DFT results

When the gas-phase oxidative addition RhCp(CO) + SiH2Cl2 → Rh(SiH2Cl)CpCl(CO) is calculated with PBE0-D3(BJ)//ωB97X-D3(BJ) (remark: the same calculation in ωB97M-V missed its lab check on transition metals' reaction enthalpies), the H(products) − H(reactants) at 298 K is -152.9 kJ/mol.
We ran RPBE//rev-vdW-DF2 on the reaction Al(N(CH3)2)* + H* → Al* + HN(CH3)2* on Al-terminated γ-TiAl(110) and found that its barrier height from the separately adsorbed reactants is 1.56 eV.
We ran harmonic transition-state theory on RPBE//rev-vdW-DF2 on the reaction MoCp(CO)2(NO)* → MoCp(CO)2* + NO* on Mo(110) (remark: an earlier saddle may be higher; it probably has a faster way to split) and found that its log₁₀ of the forward rate constant k_f (s⁻¹) at 200 °C is 7.0, its log₁₀ of the forward rate constant k_f (s⁻¹) at 300 °C is 8.0, its log₁₀ of the forward rate constant k_f (s⁻¹) at 400 °C is 8.7, its common logarithm of the rate constant of the back reaction in s⁻¹ per site, at 300 °C and unit coverages is 3.6 and its log10 of the reaction probability per gas-surface collision at 300 °C is 0.0.
We ran rev-vdW-DF2 on Si(CH3)(N(C(CH3)(NCH(CH3)2))(CH(CH3)2)) adsorbed on Co(0001) and found that its closest Si(ads)–Co(surf) contact is 2.22 Å, its closest N(ads)–Co(surf) contact is 2.03 Å, its carbon–silicon bond length in the adsorbate is 1.89 Å, its silicon–nitrogen bond length in the adsorbate is 1.90 Å, its max. N-C bond length (adsorbate) is 1.51 Å and its maximum C–C bond distance in the adsorbate is 1.53 Å.
We ran r2SCAN+rVV10 on the etch step *AlCl2 + Cl2(g) → *AlCl2-Cl + Cl (on 1 Al and 1 N) (Cl2 splitting its Cl-Cl bond; once the site has reacted with 2 Cl2) on adsorbate-free AlN(10-10) (cell area 0.93 nm²) (remark: not checked against measurements; other bonds change too; the product is barely a minimum; the product isn't quite the equation's) and found that its reaction energy relative to the separated reactants is -3.19 eV.
We ran r2SCAN on r2SCAN+rVV10 geometries on a surface O atom (bonded to 3 Hf, and to Zr of the adsorbate; 1.5 Å below the adsorbate-free surface's top heavy atom) beside the adsorbed product of the step O-H* + ZrCl4 → O-ZrCl3* + HCl on (-111)-oriented monoclinic HfO2 after surface hydroxylation (2.3 × 10¹⁴ terminal and 2.3 × 10¹⁴ bridging OH groups/cm²) (adsorbed at an areal density of 0.76/nm²) (remark: the product may have lower forms) and found that its initial-state Bader charge of O (no core hole) is -1.33 e and its Bader charge of O with the core hole (hole charge included) is -0.82 e.
We ran harmonic transition-state theory on rev-vdW-DF2 on the loss of one H atom from adsorbed CH2C(NH2)NH2 to the Ni/Si-terminated NiSi(111) surface, leaving CH2C(NH)NH2* and H* (remark: this method missed its lab check on barriers; the surface itself rearranges) and found that its log₁₀ of the forward rate constant k_f (s⁻¹) at 200 °C is 7.0, its log₁₀ of the forward rate constant k_f (s⁻¹) at 300 °C is 8.0, its log₁₀ of the forward rate constant k_f (s⁻¹) at 400 °C is 8.7, its common logarithm of the rate constant of the back reaction in s⁻¹ per site, at 300 °C and unit coverages is 2.6 and its log10 of the reaction probability per gas-surface collision at 300 °C is 0.0.
When the reaction Hf(NMe2)4 → C8H23HfN4* + H* (by C-H scission; Hf(NMe2)4 = tetrakis(dimethylamido)hafnium) on Ru(0001) surface covered by disordered RuO2 with 3.8 OH/nm² (Ru native-oxide model) (supercell area of 1.57 nm²) is calculated with RPBE//r2SCAN+rVV10 (remark: r2SCAN+rVV10 missed its lab check on barriers; its electronic state is in doubt; one patch of a glass that a learned potential made), the ΔE_TS (vs. separated reactants) is 1.25 eV.
When a Ga atom (bonded to 4 O; 2.14 Å from the defect) at an O vacancy (charge 0; the missing O was bonded to 2 Ga and 1 Zn; nearest metals Ga at 1.4 Å, Zn at 1.8 Å, Ga at 2.1 Å, Ga at 3.3 Å and Zn at 3.3 Å) in amorphous Ga-Zn mixed oxide with a molar Ga-to-Zn ratio of 1:1 is calculated with DFT (r2SCAN) (remark: not checked against measurements; a learned potential made the glass; with the core hole its sign may differ), the initial-state Ga 1s core-level shift (CLS) from the mean Ga binding energy in the defect-free film is -0.48 eV and the Ga 1s BE shift (initial state only, same atom, defective minus pristine) is -0.27 eV.
We ran r2SCAN-D4/SMD//B3LYP-D4 with no outer waters on the aqueous conversion of [La(C2H6O7P2)(H2O)6]⁺ (square antiprismatic, singlet, ligand bound by 2 phosphoryl O, protonated at alcohol O and phosphoryl O ×2) to [La(C2H6O7P2)(H2O)5]⁺ (dodecahedral, singlet, ligand bound by 1 alcohol OH and 2 phosphoryl O, protonated at coordinated alcohol O and phosphoryl O ×2) (balanced by liquid water; ligand, in any protonation state: 1-hydroxyethane-1,1-diphosphonate) (remark: not checked against measurements) and found that its standard Gibbs free energy change at 25 °C is 9.8 kJ/mol.
When Hf on In's site in zinc-blende InAs (F-43m) is calculated with DD-RSH-CAM + a hydrogenic model with r2SCAN's band mass (remark: spin-orbit coupling matters here, and is left out; less sure for a partly filled d or f shell; this method missed its lab check), the trap level E_t − E_v (+/0) is 0.53 eV and the trap depth E_c − E_t (+/0) is 0.00 eV.
We ran binary-encounter-Bethe (BEB) theory on Hartree-Fock orbitals with an ωB97M-V threshold on gaseous PtCl (name: platinum monochloride) (remark: not checked against measurements; Hartree-Fock's electronic state may differ from DFT's) and found that its total ionization cross section at an incident electron energy of 10 eV is 0.0810 Å², its total ionization cross section at an incident electron energy of 12 eV is 0.735 Å², its total ionization cross section at an incident electron energy of 15 eV is 2.20 Å², its total ionization cross section at an incident electron energy of 20 eV is 4.60 Å², its total ionization cross section at an incident electron energy of 30 eV is 7.47 Å² and its total ionization cross section at an incident electron energy of 50 eV is 9.64 Å².
We ran DFT (r2SCAN) on an O atom (bonded to 2 In and 1 Ga; 3.94 Å from the defect) at interstitial H (charge +1; as a hydroxyl; nearest metals In at 2.6 Å, In at 2.6 Å, Ga at 2.8 Å, Zn at 3.4 Å and In at 3.5 Å) in low-density non-crystalline InGaZnO4 (mass density 4.75 g/cm³) (remark: not checked against measurements; a learned potential made the glass; without the cell's charged background, about 0.2 eV higher per unit of positive charge; with the core hole its sign may differ) and found that its initial-state O 1s core-level shift (CLS) from the mean O binding energy in the defect-free film is -0.07 eV and its O 1s BE shift (initial state only, same atom, defective minus pristine) is -0.02 eV.
We ran LC-ωPBE-D3(BJ)/SMD//B3LYP-D4 on the aqueous cleavage of the Ge-Ge bond of GeH3-GeH3 (a cluster model of germanium) by OH⁻ (microsolvated by 3 additional H2O, c(etchant) = 1 mol/L, direct path without an adduct) (remark: this method missed its lab check) and found that its complexation free energy at 25 °C (reactant complex minus separated reactants) is 32.7 kJ/mol, its Gibbs energy change ΔG at 25 °C on going from the separate reactants to the first transition state (in which Ge–O forms, Ge–Ge breaks and H is transferred) is 109.1 kJ/mol, its free energy at 25 °C of the bond-cleaved intermediate with a new group on the centre, relative to the isolated reactants is 98.5 kJ/mol, its G(TS2) − G(separated reactants) for H transfer at 25 °C is 114.1 kJ/mol and its G_rel of the product complex (25 °C, reference: infinitely separated reactants) is 35.8 kJ/mol.
When C on O's site in alpha-Al2O3 (R-3c) (charge -2, no free-carrier scattering, 1e20 defects/cm³) is calculated with r2SCAN + T-matrix and Boltzmann transport (remark: this method missed its lab check on dopants that give free carriers; the defect's scattering is probably a little low; the change in the bonds probably reaches beyond the atoms calculated), the average phonon-defect scattering rate at 2 THz due to force-constant changes only is 0.42 ns⁻¹, the average phonon-defect scattering rate at 3 THz due to force-constant changes only is 2.1 ns⁻¹, the average phonon-defect scattering rate at 4 THz due to force-constant changes only is 7.6 ns⁻¹, the average phonon-defect scattering rate at 6 THz due to force-constant changes only is 110 ns⁻¹, the average phonon-defect scattering rate at 8 THz due to force-constant changes only is 150 ns⁻¹ and the average phonon-defect scattering rate at 12 THz due to force-constant changes only is 170 ns⁻¹.
We ran DFT (r2SCAN) on the (V(O) + V(Sc)) complex in bixbyite Sc2O3 (charge -1, on the Sc site with 6 O at 2.08 to 2.16 Å, atom: O with 3 Sc at 1.97 to 2.04 Å, 2.4 Å from the defect) and found that its ground-state partial charge on oxygen from Bader analysis is -1.30 e and its shift in the QTAIM atomic charge of O from its value in the defect-free crystal is 0.08 e.
We ran r2SCAN+rVV10 on polar Pca2₁ ZrO2 with cation-site fractions of 6.25% Ga and 6.25% Nb (unstressed, a single quasi-random Zr28Ga2Nb2O64 supercell, uniform P reversal in which polar and spacer layers trade places) (remark: not checked against measurements; the band's highest image may be no saddle; another path to the same state is lower) and found that its polarization switching barrier is 70.4 meV per formula unit.
When the reaction Si2H6(g) → SiH3* + SiH3* (dissociative adsorption) at the two atoms of one dimer (bare Si and bare Si) on otherwise Br-covered Si(001)-2×1 (2.36 nm² cell) is calculated with transition-state theory on HSE06-D3(BJ)//r2SCAN+rVV10 (remark: r2SCAN+rVV10 missed its lab check on barriers), the log10(rate/s⁻¹) per free site from the gas at 1 Torr, 400 °C is 1.2, the log10(rate/s⁻¹) per free site from the gas at 1 Torr, 600 °C is 1.2, the log10(rate/s⁻¹) per free site from the gas at 1 Torr, 800 °C is 1.3, the log10(rate/s⁻¹) per free site from the gas at 1 Torr, 1000 °C is 1.4, the log10 k (s⁻¹) for barrier crossing from the adsorbed state, 400 °C is 6.9 and the log10 k (s⁻¹) for barrier crossing from the adsorbed state, 600 °C is 8.1.
When the reaction O-H* + AlCl3 → O-AlCl2* + HCl (first ligand exchange) on amorphous SiO2 with an areal OH density of 4.1 groups/nm² (surface supercell of 1.45 nm²) is calculated with rev-vdW-DF2//r2SCAN+rVV10 (remark: r2SCAN+rVV10 missed its lab check on barriers; a lower path may exist; one patch of a glass that a learned potential made), the E_a from the adsorbed state is 0.69 eV, the relative energy of the transition state (zero = separated reactants) is -1.00 eV, the reverse activation barrier measured from the adsorbed final state is 0.06 eV and the overall activation energy, largest rise from any state to a later one, with desorption included is 0.90 eV.
We ran DFT (r2SCAN) on an O atom (bonded to 2 In and 1 Zn at 1.90 to 2.16 Å) in amorphous phase of In-Ga-Zn-O with 5:1:6 cation stoichiometry (quenched sample no. 2, free of defects) (remark: such values missed their lab check; a learned potential made the glass) and found that its ¹⁷O C_Q is 3.26 MHz and its EFG tensor asymmetry is 0.56.
When the Rh(CH3NC(CH3)NCH2) adsorbate on the Rh(111) slab is calculated with rev-vdW-DF2 (remark: this method missed its lab check), the formation energy (reference phases: Rh(s), CH4(g), NH3(g), H2(g)) is 4.63 eV.
We ran rev-vdW-DF2 on CH2CHCHCH adsorbed on Si-terminated tetragonal MoSi2(112) and found that its sum of net atomic Bader charges over the adsorbate is -1.49 e, its change in work function due to adsorption of one adsorbate per 1.24 nm² is -0.15 eV and its largest harmonic frequency of the adsorbed species is 3062 cm-1.
When an O atom (bonded to 3 In and 1 Ga; 2.95 Å from the defect) at interstitial H (charge -1; as H on metal; nearest metals In at 1.8 Å, In at 2.2 Å, Ga at 2.6 Å, In at 2.8 Å and In at 3.4 Å) in amorphous In-Ga-Zn oxide (In:Ga:Zn = 3:1:1) is calculated with DFT (r2SCAN) (remark: such values missed their lab check; a learned potential made the glass; usually not the lowest form at this charge; includes a lasting rearrangement of the glass), the ¹⁷O C_Q is 3.31 MHz and the EFG tensor asymmetry is 0.40.
When the mean line of the regular O atoms inside the orthorhombic HfO2 in a stack of orthorhombic HfO2(100) on amorphous SiO2 is calculated with PBEsol on HSE06 geometries (remark: one small model of the interface), the 1σ site-to-site variation in initial-state ΔBE(O 1s) is 0.20 eV.